First-principles data

When a surface Zn atom (bonded to 4 O; 1.3 Å below the adsorbate-free surface's top heavy atom; one of 4 alike) beside intact adsorbed HfCp(NMe2)3 on hydroxylated wurtzite ZnO(0001) (5.6 bridging OH/nm²) (adsorbed at a surface density of 0.92 × 10¹⁴ per cm²) is calculated with HSE06 ΔSCF on r2SCAN+rVV10 geometries (remark: its lab check passed, but had no case like this; the slab has an unscreened polarization field; partly dissociated, with a bond stretched by over 18%; the slab's own field lowers the top's lines by roughly 0.2 eV against the substrate's; its calibration, in a metal, may not carry over; a bond of the surface opens; less sure, as electrons probably drifted into a level that the hole pulls down), the Zn 2p3/2 binding energy (referenced to the vacuum level of the adsorbate-free surface, calibrated to one measured line) is 1024.68 eV.